{"formula": "Ti2InN", "sg": "P63/mmc", "case": "Hf substituting for Ti, 1 in 16", "xc": "GGA-PBEsol", "average DOS within approximately ±0.4 eV of the Fermi level [states/eV per atom]": 0.516}
{"formula": "Ga5NAs4", "sg": "Imm2", "case": "(100) surface, 7.7 Å film", "xc": "LDA", "conduction band minimum below the vacuum level [eV]": 4.1}
{"formula": "Ti3Ir2NiGa3", "sg": "P-62m", "case": "(10-10) surface, 18.4 Å film", "xc": "r²SCAN", "average DOS within approximately ±0.2 eV of the Fermi level [states/eV per atom]": 0.497}
{"formula": "Ir2BaBP", "sg": "I4mm, No. 107", "case": "neutral iridium monovacancy, 25 atoms per supercell", "xc": "vdW-DF", "average DOS within approximately ±0.4 eV of the Fermi level [states/eV per atom]": 0.371}